Simulation summary

We ran MACE-MPA-0 (machine-learned potential) on ScBS$_3$ in R$\bar{3}$c and found that its G$_{Hill}$ is 30.69 GPa, its E$_{VRH}$ is 81.00 GPa, its stiffness matrix element C11 is 135.2 GPa, its stiffness matrix element C12 is 67.14 GPa, its stiffness matrix element C13 is 50.23 GPa and its stiffness matrix element C33 is 89.56 GPa.
We ran MACE-MPA-0 (machine-learned potential) on monoclinic Ge₃SSeTe in #8 and found that its G$_{Hill}$ is 16.24 GPa, its E$_{VRH}$ is 41.36 GPa, its ν$_H$ is 0.273, its longitudinal wave velocity of the polycrystalline aggregate is 3.218 km s⁻¹, its isotropic aggregate V$_S$ is 1.798 km s⁻¹ and its Debye temperature from elastic constants is 203.4 K.
When La3GdPt4Bi4 in P-43m is calculated with SevenNet-0+D3(BJ) (machine-learned potential), the G$_{Hill}$ is 26.52 GPa, the E$_{VRH}$ is 72.12 GPa, the maximum phonon frequency at Γ (simulation cell) is 141.8 cm-1, the energy of mixing ΔE$_{mix}$ (reference states: GdPtBi and LaPtBi, both in space group F$\bar{4}$3m) is 1.681 meV atom⁻¹, the ν$_H$ is 0.360 and the longitudinal wave velocity of the polycrystalline aggregate is 3.261 km s⁻¹.
We ran PBEsol on tetragonal ordered Al₀.₂₅In₀.₂₅Ga₀.₅Sb in P4̄2m and found that its G$_{Hill}$ is 25.82 GPa, its E$_{VRH}$ is 65.83 GPa, its maximum phonon frequency at Γ (simulation cell) is 307.7 cm-1, its energy of mixing ΔE$_{mix}$ (reference states: Al$_3$InSb$_4$ and InGa$_3$Sb$_4$, both in space group P$\bar{4}$3m) is 2.615 meV atom⁻¹, its ν$_H$ is 0.275 and its Vickers hardness (empirical model) is 3.899 GPa.
When SnPb$_3$Ge$_4$Si$_4$ in P1 is calculated with PET-MAD-S 1.6 (machine-learned potential), the G$_{Hill}$ is 24.58 GPa, the E$_{VRH}$ is 64.16 GPa, the maximum phonon frequency at Γ (simulation cell) is 458.3 cm-1, the energy of mixing ΔE$_{mix}$ (reference states: SnGeSi and PbGeSi, both in space group Ima2) is 7.629 meV atom⁻¹, the ν$_H$ is 0.305 and the longitudinal wave velocity of the polycrystalline aggregate is 3.839 km s⁻¹.
When Mg$_6$TeSeO$_{12}$ in R$\bar{3}$ is calculated with MACE-MPA-0 (machine-learned potential), the G$_{Hill}$ is 70.98 GPa, the E$_{VRH}$ is 180.4 GPa, the stiffness matrix element C11 is 235.8 GPa, the stiffness matrix element C12 is 89.70 GPa, the stiffness matrix element C13 is 79.61 GPa and the stiffness matrix element C33 is 214.1 GPa.
When monoclinic ordered In₀.₅Ga₀.₅AlO₃ in Cm is calculated with MACE-MPA-0 (machine-learned potential) (remark: doubtful: it relaxed to a cell whose proportions differ from the given one's by over 8%), the G$_{Hill}$ is 53.99 GPa, the E$_{VRH}$ is 144.4 GPa, the maximum phonon frequency at Γ (simulation cell) is 777.4 cm-1 and the energy of mixing ΔE$_{mix}$ (reference states: GaAlO$_3$ and InAlO$_3$, both in space group C2/m) is 47.73 meV atom⁻¹.
When Ni$_3$Al$_5$ in P4/mmm is calculated with EAM (force field) (remark: doubtful: it relaxed to a cell whose proportions differ from the given one's by over 8%), the G$_{Hill}$ is 36.98 GPa, the E$_{VRH}$ is 97.71 GPa, the stiffness matrix element C11 is 124.8 GPa, the stiffness matrix element C12 is 74.14 GPa, the stiffness matrix element C13 is 75.37 GPa and the stiffness matrix element C33 is 119.7 GPa.